Y-Rh-Ga-Al compound YRhGaAl4 in No. 123 | DFT-r2SCAN | ΔH_f -0.7 eV per atom
Y-Pt-Zn compound Y8PtZn2 in No. 12 | DFT-r2SCAN | ΔH_f -0.4 eV per atom
tantalum tin boride (Ta5SnB2) in No. 140 | DFT-r2SCAN | ΔH_f -0.4 eV per atom
cesium manganese tribromide in No. 166 | r²SCAN+U+rVV10 | ΔH_f -1.6 eV per atom
Na3RhPu3S8 in R-3m | DFT-r2SCAN | ΔH_f -1.6 eV per atom
NiCuAl2 in P4/mmm | DFT-r2SCAN | ΔH_f -0.5 eV per atom
Ba-Ag-Sn compound Ba3Ag2Sn7 in No. 65 | DFT-r2SCAN | ΔH_f -0.5 eV per atom
Sr-Co-In compound SrCoIn4 in No. 63 | DFT-r2SCAN | ΔH_f -0.2 eV per atom
Sc-Fe-In compound Sc2Fe2In in No. 12 | DFT-r2SCAN | ΔH_f -0.1 eV per atom
rubidium niobium fluoride (Rb3NbF6) in No. 2 | DFT-r2SCAN | ΔH_f -3.0 eV per atom
Ag2MgTiS4 in I-4 | DFT-r2SCAN | ΔH_f -1.0 eV per atom
sodium iron titanium sulfide (NaFeTiS3) in No. 11 | DFT-r2SCAN | ΔH_f -1.2 eV per atom